Calculated properties

Calculations on a surface Ir atom (bonded to 9 Ir, and to Cl of the adsorbate; 0.1 Å above the adsorbate-free surface's top heavy atom; one of 2 alike) beside intact adsorbed GaCl3 on bare Ir(111) surface (adsorbed at a surface density of 0.98 × 10¹⁴ per cm²) with r²SCAN on r²SCAN+rVV10 geometries (remark: at best metastable, as a reacted form is lower) yield a ground-state QTAIM charge of Ir of 0.09 e and an Ir Bader charge (core-hole state, incl. hole charge) of -0.07 e.